Simulation summary

an isolated pair of neutral Se and Ba atoms, lowest electronic state found, classical scattering by the repulsive part of the potential, by centre-of-mass energy | scalar-relativistic CCSD(T) (remark: not checked against measurements) | diffusion cross-section Q⁽¹⁾ at E = 100 eV 5.50 Å² | diffusion cross-section Q⁽¹⁾ at E = 300 eV 3.35 Å²
tantalum silicide (Ta$_{2}$Si) [I4/mcm] | r²SCAN with spin–orbit coupling (remark: not checked against measurements) | ħ²ω_p² (Drude, E ∥ a) 7.49 eV² | ħ²ω_p² (Drude, E ∥ c) 11.7 eV²
α-cristobalite SiO$_{2}$(101) terminated by 4.9 non-geminal single silanol groups per nm², reaction Al-O-H* + HfCl4 → Al-O-HfCl3* + HCl (next cycle's ligand exchange; following O-H* + AlMe3 → O-AlMe2* + CH4 and then O-AlMe2* + H2O → O-AlMe(OH)* + CH4 and then O-AlMe(OH)* + H2O → O-Al(OH)2* + CH4; the grafted Al is bonded to one O and one OH of the surface), 1.63 nm² cell | r²SCAN+rVV10 (remark: not checked against measurements) | adsorption energy prior to reaction, negative for binding -1.80 eV | energy of reaction between isolated reactants and isolated products -0.41 eV | reaction energy ΔE, separated reactants → separated products, at the most favorable site found -0.65 eV | energy change from separated reactants to products still adsorbed on the surface -0.71 eV | product desorption energy 0.30 eV
CH$_{3}$CHCH$_{2}$* ⟶ CH$_{3}$CHCH* + H* at the Al-terminated (110) facet of γ-phase TiAl | r²SCAN+rVV10//rev-vdW-DF2 (remark: not checked against measurements; the slab's lower magnetic state isn't used) | reaction energy E$_{rxn}$, non-interacting separate adsorbates -0.62 eV
bare β-Ga2O3(010), surface Ga atom (bonded to 3 O, and to O of the adsorbate; 0.1 Å below the adsorbate-free surface's top heavy atom) beside the adsorbed product of the step MoO2Cl2 → MoO2Cl* + Cl*, coverage 0.73 per nm² | PBEsol ΔSCF on r²SCAN+rVV10 geometries (remark: its lab check passed, but had no case like this; the surface is metastable, as it has a lower form; the product may have lower forms) | Ga 2p3/2 binding energy shift relative to the substrate peak -0.10 eV
amorphous InGaZnO$_{4}$ with a low mass density of 4.75 g cm⁻³, Zn atom (bonded to 3 O; 3.61 Å from the defect) at an O vacancy holding one H (charge +1; as H on metal; the missing O was bonded to 2 In and 1 Ga; nearest metals Ga at 1.9 Å, In at 2.4 Å, In at 2.9 Å, Zn at 3.3 Å and Zn at 4.0 Å) | LAK on r²SCAN geometries (remark: such values missed their lab check; a learned potential made the glass) | QCC C_Q for Zn-67 49.2 MHz
(2×2)-O/Ru(0001) (0.25 ML, hcp hollow), C atom (bonded to 3 H and N; C-N 1.46 Å; one of 4 alike) of intact adsorbed ZrCp(NMe2)3, coverage 0.99 per nm² | RPBE ΔSCF on r²SCAN+rVV10 geometries (remark: its lab check passed, but had no case like this) | Fermi-referenced C 1s XPS binding energy calibrated to a single measured peak 285.27 eV
Si, B–C defect pair (B$_{\mathrm{Si}}$–C$_{\mathrm{i}}$), charge 0, spin 1/2, about C2v symmetry | DD-PBE0 on HSE06 geometries | combined contribution of all boron atoms to the net spin magnetisation 0.01 electrons | combined contribution of all carbon atoms to the net spin magnetisation 0.50 electrons | combined contribution of all silicon atoms to the net spin magnetisation 0.49 electrons